Computed values

| compound | symmetry | case | functional | remark | result |
|---|---|---|---|---|---|
| ZnEt2 adsorbed on amorphous HfO2 with 6.7 OH per nm² | - | molecularly adsorbed at 0.84 per nm² | rev-vdW-DF2//r²SCAN+rVV10 | not checked against measurements; one small patch, and a learned potential made the glass | E<sub>ads</sub> (negative for stable adsorption) -0.75 eV |
| F⁻-assisted reaction Si(OSiH<sub>3</sub>)<sub>2</sub>(OH)-OSiH<sub>3</sub> + H2O (aq, Si-O cleavage, SiO<sub>2</sub> cluster model) | - | plus 3 explicit H2O, etchant conc. 1 M, proceeding associatively | ωB97M-V/SMD//B3LYP-D4 | this method missed its lab check | E<sub>el</sub>(INT3, adduct) − E<sub>el</sub>(separated reactants) -21.2 kJ/mol; E<sub>elec</sub> rel. to isolated reactants (TS4, Si-O breaking) -17.9 kJ/mol; ΔE<sub>el</sub>(separated reactants → product complex) -51.8 kJ/mol |
| free-standing (100)-cut slab of Pbca TiO<sub>2</sub> (brookite) containing 6 layers of metal atoms | - | indexed in a 9.2 × 5.4 × 5.1 Å basis, double-sided replacement of oxygen with NH, 1 per side per 28 Å² cell | LDA on r²SCAN+rVV10 geometries | not checked against measurements | specific surface energy (mean of both faces, relative to the crystal and free NH3 and H2O at 0 K) 1.82 J/m²; energy of reaction of the bare film with NH<sub>3</sub> to release H<sub>2</sub>O, per O replaced by NH (exothermic if negative) 1.069 eV |
| amorphous In-Ga-Zn oxide (In:Ga:Zn = 3:1:1) | - | In atom (bonded to 5 O; 3.40 Å from the defect) at an O vacancy holding one H (charge +1; as H on metal; the missing O was bonded to 2 In and 2 Zn; nearest metals Zn at 2.0 Å, In at 2.1 Å, In at 2.4 Å, Zn at 2.6 Å and Zn at 3.1 Å) | r2SCAN meta-GGA | not checked against measurements; a learned potential made the glass; without the cell's charged background, about 0.2 eV higher per unit of positive charge; with the core hole its sign may differ | In 1s binding energy shift in the initial-state approximation, relative to the In mean in the pristine film 0.00 eV; change in the atom's initial-state In 1s binding energy on introducing the defect 0.03 eV |
| Pd5InP | P4/mmm | - | r²SCAN + Boltzmann transport with electron-phonon scattering | this method missed its lab check on Hall coefficients for a constant mean free path | ordinary Hall coefficient R<sub>0</sub> at 295 K in a weak field parallel to a (negative for electron-like carriers) 2.07 ×10⁻¹⁰ m³/C; ordinary weak-field Hall coefficient at 295 K with the field along the c axis (negative for electron-like carriers) 6.96 ×10⁻¹⁰ m³/C; ordinary R<sub>H</sub> at 295 K (low-field limit, directional average, negative if electron-like) 3.70 ×10⁻¹⁰ m³/C; lattice-scattering-limited Hall mobility at 295 K based on averages over directions 29 cm²/(V s) |
| gas-phase dissociation SeH(NHMe)⁻ (in loosely held pieces) → Se(NHMe) + H⁻ | - | - | ωB97M-V//ωB97X-D3(BJ) | not checked against measurements | energy change on dissociation at 0 K 2.34 eV |
| methylated a-SiO<sub>2</sub> (SiOCH model) with 2.8 Si-CH<sub>3</sub> and 1.4 OH per nm² | - | reaction O-H* + Ta(NMe2)5 → O-Ta(NMe2)4* + HNMe2 (Ta(NMe2)5 = pentakis(dimethylamido)tantalum) at a full inhibitor layer of (dimethylamino)trimethylsilane (bound by SiMe3(NMe2) + H* → SiC3H9* + C2H7N; 0.7 per nm²), 1.45 nm² supercell, gas pressure 10 Pa | transition-state theory on optB88-vdW//r²SCAN+rVV10 | not checked against measurements; one patch of a glass that a learned potential made; the slab may have a lower form; with estimated vibrations | Arrhenius activation energy of the surface reaction starting from the adsorbed state at 250 °C 0.83 eV; log10 of the forward rate constant from the adsorbed state (s⁻¹) at 250 °C 5.8; log10(k_−1/s⁻¹) for the reverse step at 250 °C 5.3; log10 of the reactive uptake coefficient at 250 °C -4.2 |
| wurtzite GaN | P63mc | Ge on Ga's site next to interstitial H, net spin 1 μB at charge +1 and 0 μB at charge 0, in a metastable form at charge 0 | HSE06 hybrid DFT | one charge is never the lowest (negative U); the pair isn't bound at some charges | total mass-weighted distortion ΔQ (+1/0) 2.26 amu^½ Å; maximum atomic displacement between charge states +1 and 0 0.21 angstrom |
| cubic PtAl<sub>2</sub> intermetallic | Fm-3m, #225 | interstitial carbon diffusion | r²SCAN+rVV10 + harmonic transition-state theory on rescaled r²SCAN geometries and vibrations | not checked against measurements; a lower, broken-up form of the interstitial isn't counted | log10 diffusivity (m²/s, T = 100 °C) -20.1; log10 diffusivity (m²/s, T = 400 °C) -13.9; log10 diffusivity (m²/s, T = 800 °C) -11.1; diffusion activation energy Q (from the slope of the Arrhenius plot at 400 °C) 1.02 eV; log10 D<sub>0</sub> (D<sub>0</sub> in m²/s, T = 400 °C) -6.3 |
| HCl adsorbed on diamond(100)-(2×1) with one H on each dimer atom | - | molecularly adsorbed at 0.99 per nm² | r²SCAN+rVV10 | - | sum of the net atomic Bader charges over the adsorbate -0.02 e; change in vacuum level on adsorption 0.43 eV |
| V_Lu on the Lu-terminated (010) surface of CrB-type LuSi | - | bulk-terminated, minimum-surface-energy termination | RPBE + transition-state theory with r²SCAN vibrations | the same calculation in r2SCAN missed its lab check on pure metals' adatoms; uses lower magnetic states in which it wasn't relaxed; this ideal face wouldn't be stable in equilibrium | log10 of the defect diffusivity along [001] in cm²/s at 300 °C -24.2; log10 of the surface mass-transport diffusivity δD (cm³/s) at 100 °C along [001], stoichiometric crystal -48.4; log10 of the surface mass-transport diffusivity δD (cm³/s) at 300 °C along [001], stoichiometric crystal -34.7; log10 of the surface mass-transport diffusivity δD (cm³/s) at 400 °C along [001], stoichiometric crystal -30.9 |
| clean Ta(110) | - | MoCl5 adsorbed, in-plane cell area 1.23 nm² | r²SCAN+rVV10 | a lower, reacted state exists | molecular ΔE<sub>ads</sub> (negative for binding) -8.87 eV |
| gas-phase electron-impact dissociative ionization CFBr + e⁻ → Br⁺ + CF + 2e⁻ | - | - | r²SCAN-D4//ωB97X-D3(BJ) | - | thermodynamic threshold energy at 0 K 14.66 eV |
| SiMe3(NHSiMe3) adsorbed on bare CoSi2(111), ending in a Si-Co-Si trilayer | - | molecularly adsorbed at 0.91 per nm² | r²SCAN+rVV10 | not checked against measurements | E<sub>ads</sub> (negative for stable adsorption) -0.62 eV |
| Si2N2O | Cmc21 | N on O's site next to O on N's site, charge 0, atom: O with 3 Si at 1.73 to 1.91 Å, part of the defect | PBEsol ΔSCF on r²SCAN geometries | such values missed their lab check | O 1s core-level binding energy shift from the defect-free crystal 1.74 eV |
| clean Cu(111) | - | ordered monolayer of the alkyne C20H38 (R-C≡CH → RCC* + ½ H2, R = octadecyl), packing density 5.21 molecules/nm², 2 per supercell | optB88-vdW on rev-vdW-DF2 geometries | not checked against measurements | per-molecule reaction energy ΔE<sub>r</sub> (from the uncoated surface and gaseous reactant, ΔE<sub>r</sub> < 0 favorable) -2.70 eV |
| amorphous In-Ga-Zn-O (In:Ga:Zn = 3:1:2) | - | O atom (bonded to 1 In, 2 Ga and 1 Zn at 2.01 to 2.15 Å), undefected host, quenched structure no. 3 | LAK on r²SCAN geometries | such values missed their lab check; a learned potential made the glass | NQCC C_Q for ¹⁷O -2.64 MHz |
| freestanding monolayer h-BN with adsorbed SiF<sub>4</sub> | - | molecularly adsorbed at 0.74 per nm² | r²SCAN+rVV10 | - | shortest nonbonded Si···N distance between adsorbate Si and surface N 3.46 angstrom; largest change in Si-F bond length on adsorption 0.001 angstrom |
| polar orthorhombic Hf<sub>0.5</sub>Zr<sub>0.5</sub>O<sub>2</sub> (space group 29) with cation-site Ba at 3.12% and compensating O vacancies on 1.56% of the O sublattice | - | (001) film, +1% epitaxial strain, one Zr<sub>16</sub>Hf<sub>15</sub>BaO<sub>63</sub> SQS supercell | r²SCAN+rVV10 | - | effective coordination number of O 3.3; average bond length of O 2.143 angstrom |
| Na_i in CDO (SiCOH), CH3/Si = 2/3 | - | q = +1, cell-to-cell mean | r2SCAN meta-GGA | not checked against measurements; the glass is a bond-switching model | E<sub>m</sub> (10 Å, from lowest-energy site) 0.80 eV |
| H<sub>2</sub>S on unpassivated NiO(100) | - | molecularly adsorbed at 0.73 per nm² | r²SCAN+rVV10 | not checked against measurements; no Hubbard U | E<sub>ads</sub> (negative for stable adsorption) -0.68 eV |
| silyl-transfer reaction SiH(CH<sub>3</sub>)<sub>3</sub> + SiH<sub>4</sub> → CH<sub>3</sub>Si(CH<sub>3</sub>)<sub>2</sub>SiH<sub>3</sub> + H<sub>2</sub> in the gas phase | - | - | transition-state theory with Eckart tunneling on r²SCAN-D4//ωB97X-D3(BJ) | not checked against measurements | log10 k at 100 °C (high-pressure limit, k in cm³ molecule⁻¹ s⁻¹) -51.4; log10 k at 200 °C (high-pressure limit, k in cm³ molecule⁻¹ s⁻¹) -43.2; log10 k at 300 °C (high-pressure limit, k in cm³ molecule⁻¹ s⁻¹) -37.8; log10 k at 400 °C (high-pressure limit, k in cm³ molecule⁻¹ s⁻¹) -33.9 |
| CH<sub>3</sub>CCH<sub>3</sub> adsorbed on an aluminum-terminated γ-TiAl(110) slab | - | - | rev-vdW-DF2 | - | Bader net charge Q<sub>ads</sub> -1.37 e; adsorption-induced work function change at a coverage of one adsorbate per 1.37 nm² 0.05 eV; highest harmonic wavenumber of the adsorbate 2975 cm⁻¹ |
| bare W(110) | - | ordered monolayer of the sulfonic acid C8H18O3S (R-SO3H → RSO3* + ½ H2, R = octyl), 3.54 molecules per nm², 1 per cell | r²SCAN+rVV10 on rev-vdW-DF2 geometries | this kind of calculation missed its lab check; such changes were mostly too negative | work function change upon coating -3.26 eV |
| monoclinic Ga<sub>2</sub>O<sub>3</sub> | - | gallium-site tin, Ga_oct site, defect charge +1 | r2SCAN meta-GGA | - | Sn displacement from the ideal lattice site 0.02 angstrom |
| surface-bound Al(CH<sub>3</sub>)I on aluminum-terminated θ-CuAl<sub>2</sub>(001) | - | - | rev-vdW-DF2 | - | shortest bond between an Al atom of the adsorbate and an Al atom of the surface 2.60 angstrom; d(I_ads–Al_surf), shortest 2.80 angstrom; internal Al-C bond length of the adsorbate 1.97 angstrom; internal C-H bond length of the adsorbate 1.10 angstrom; internal Al-I bond length of the adsorbate 2.72 angstrom |
| one cesium atom on an unsupported 1H-MoS<sub>2</sub> monolayer with a pair of sulfur vacancies stacked directly above one another in the two faces | - | at its adsorption site | r²SCAN+rVV10 | - | Q<sub>B</sub>(Cs) 0.88 e; Cs magnetic moment (Hirshfeld) 0.00 μ_B; total magnetisation 1 μ_B; shortest Cs–S interatomic distance 3.72 angstrom; shortest Cs–Mo interatomic distance 4.07 angstrom |
| dimerized Si(100)-(2×1) with one terminal Si-F bond per dimer atom | - | etch step (*Si)2(*SiF)CF + F2(g) → (*Si)(*SiF)CF2 + *SiF (F2 breaking the C-Si back bond; C in place of the reacting Si atom), A<sub>cell</sub> = 1.18 nm² | HSE06-D3(BJ)//r²SCAN+rVV10 | not checked against measurements | product energy relative to the separated reactants -5.33 eV |
| buckled-dimer p(2×2) phase of the clean (100) face of germanium | - | AsH3 adsorbed, 1.28 nm² supercell, gas pressure 10 Pa | transition-state theory on rev-vdW-DF2//r²SCAN+rVV10 | this method missed its lab check on desorption | log10 θ<sub>mol</sub>,eq (fractional, non-reactive) at 250 °C -6.0 |
| hydrogenated amorphous silicon carbonitride (a-SiCN:H, 39 at.% H, Si<sub>36</sub>N<sub>22</sub>C<sub>28</sub>H<sub>54</sub> cell) | - | reaction Si-CH3 + NH3 → Si-NH2 + CH4 of one molecule with one Si-CH3 bond, lowest value found among bonds of this type | PBE0-D3(BJ) on r²SCAN+rVV10 geometries | barely checked against measurements; the glass is a bond-switching model; probably about 0.2 eV too low, to judge by coupled cluster on molecules | transition-state energy relative to the gas-phase molecule and pristine glass 1.57 eV |
| clean Ru(0001) | - | methoxo(methyl)bis(methylcyclopentadienyl)hafnium adsorbed on a full inhibitor layer of aniline (bound by aniline → C6H6N* + ½ H2; 1.9 per nm²), less one molecule per cell,, 1.57 nm² supercell, gas pressure 10 Pa | transition-state theory on rev-vdW-DF2//r²SCAN+rVV10 | not checked against measurements; with estimated vibrations | log10 θ<sub>mol</sub>,eq (fractional, non-reactive) at 250 °C -2.5 |
| SiO<sub>2</sub> etching by aqueous OH⁻ plus N(CH<sub>3</sub>)<sub>4</sub>⁺ (cluster Si(OSiH<sub>3</sub>)<sub>2</sub>F-OSiH<sub>3</sub>, Si-O bond broken) | - | 3 additional explicit water molecules, 1 M preassociated etchant, associative pathway | ωB97M-V/SMD//B3LYP-D4 | this method missed its lab check | electronic energy ΔE of the prereaction complex referenced to the free reactants -31.7 kJ/mol; electronic energy of the first transition state (Si-O bond formation) relative to the separated reactants -27.0 kJ/mol; electronic energy of INT (adduct) relative to infinitely separated reactants -120.8 kJ/mol; electronic energy of the second saddle point (Si-O breaking) relative to the separated-reactant asymptote -70.3 kJ/mol; ΔE<sub>el</sub>(separated reactants → product complex) -99.3 kJ/mol |